Calculated properties

r2SCAN meta-GGA predicts that Tl2MoO6 (space group C2/c) has a net moment of 0.00 μB per atom.